Calculated properties

crystal & symmetry & system & functional & result \\
\hline
orthorhombic Ni$_{10}$Ag$_2$ZnSb$_3$ & Pmm2 & near pair & DFT-PBEsol & density of states within about 0.4 eV of the Fermi energy 0.796 states/eV per atom; pair interaction energy (negative = attractive) -0.691 eV \\
tetragonal Nb$_8$V & I4/mmm & point defect Va$_{Nb}^{0}$ (8-fold site), 27-atom supercell & hybrid DFT (HSE06) & density of states within about 0.4 eV of the Fermi energy 1.109 states/eV per atom \\